DFT results

Formula & Symmetry & Functional & Remark & Mixing enthalpy with respect to Immm Mg$_2$Pd$_2$Al and Immm Mg$_2$Au$_2$Al [meV per atom] \\
\hline
Mg$_4$PdAu$_3$Al$_2$ & No. 5 & WC & doubtful: it includes the strain energy of another functional's geometry & -7.004 \\
Mg$_2$PdAuAl & No. 15 & OFR2 & doubtful & -19.30 \\